- gaseous NMe, name: methylnitrogen: PBE0-D3(BJ)//ωB97X-D3(BJ) (remark: not checked against measurements) IE_v 11.06 eV, first adiabatic ionization energy (cation relaxes to a rearranged structure) 7.65 eV
- gaseous SeH(OEt), name: ethoxohydridoselenium: PBE0-D3(BJ)//ωB97X-D3(BJ) (remark: not checked against measurements) IE_v 9.02 eV, EA (adiabatic) 0.69 eV, anion VDE 2.21 eV
- gaseous TaEtCl2, name: dichloro(ethyl)tantalum: CCSD(T)//ωB97X-D3(BJ) (remark: not checked against measurements; a ground state's spin is unsure) IE_v 7.35 eV, first adiabatic ionization energy (cation relaxes to a rearranged structure) 6.67 eV, EA (vertical) 1.09 eV, EA (adiabatic) 1.19 eV, anion VDE 1.36 eV
- gaseous Zr(OtBu)2, name: bis(tert-butoxo)zirconium: PBE0-D3(BJ)//ωB97X-D3(BJ) (remark: not checked against measurements) IE_v 5.60 eV, adiabatic IE 5.40 eV, EA (vertical) 0.26 eV, EA (adiabatic) 0.57 eV, anion VDE 0.63 eV